Calculated properties

HSE06 run on orthorhombic Cs2GeI4 (space group Fmm2) finished: theoretical Eg^dir = 1.44 eV
r2SCAN+rVV10 run on tetragonal NbRuBi (space group I4mm) (remark: the magnetic order is undecided) finished: maximum local magnetic moment = 0.43 μ_B, μ_0M_s = 0.06 T, absolute DOS spin polarization at EF = 27 %
G₀W₀@r2SCAN, with the vacuum from r2SCAN run on tetragonal indium oxychloride(001) surface (space group P4/nmm) finished: IP (G0W0) = 10.30 eV, depth of the G0W0 quasiparticle conduction band edge below the vacuum level = 5.97 eV
r2SCAN+rVV10 run on cubic Ag2ZnCl4 (space group Fd-3m) finished: D_calc = 4.46 g/cm^3, E_hull (compound itself excluded from the hull) = 14 meV per atom, atomization energy per atom = 2.88 eV per atom
r2SCAN+rVV10 run on rhombohedral perovskite cesium germanium chloride finished: V/N = 30.8 Å³/atom
HSE06 run on rhombohedral HgSb2F12 (space group R-3) finished: theoretical Eg^dir = 5.29 eV
r2SCAN run on Mg3Co2O6 (space group C2/m), (021) surface, no spin finished: surface formation energy = 1.55 J m-2
ΔSCF r2SCAN run on NV⁻ in diamond at (−0.3, −0.3, +1)% strain finished: zero-phonon energy E_ZPL = 1.957 eV